Simulation summary

a-(ZrO2)0.758(Nb2O5)0.242 by r2SCAN with HSE06's shift (remark: a learned potential made the glass) => calculated optical band gap E_g from the Tauc plot 4.42 eV, refractive index (633 nm) 2.226
a-Si0.54Al0.24La0.22O1.29N0.32 by HSE06 (remark: a learned potential made the glass) => calculated bandgap energy with band tails included 4.63 eV
a-B18C16H48N18 (2.322 g/cm3) by r2SCAN with HSE06's shift (remark: a learned potential made the glass; this method failed a lab check: refractive index) => refractive index (633 nm) 2.078
Fe44Co35B21 amorphous alloy (at.%) by r2SCAN (remark: a learned potential made the glass) => material density 7.745 g/cm3, mean coordination number 12.2, average distance between bonded atoms 2.443 Å, formation energy per atom (E_form) -0.00117 eV/atom
a-Sb50Se30Ge20 by r2SCAN with HSE06's shift (remark: a learned potential made the glass; this method failed a lab check: Tauc gap, between like materials) => calculated optical band gap E_g from the Tauc plot 0.285 eV
a-C40B30N30 (2.978 g/cm3) by r2SCAN+rVV10 (remark: a learned potential made the glass) => Young's modulus 477 GPa, mean coordination number 3.49, average distance between bonded atoms 1.512 Å, formation energy per atom (E_form) -0.132 eV/atom, calculated pressure 9.8 GPa
amorphous Ge29Si20Te27Se24 by r2SCAN (remark: a learned potential made the glass) => static dielectric constant 15.8
a-Ge25Te60S15 (at.%) by r2SCAN (remark: a learned potential made the glass) => static dielectric constant 21.8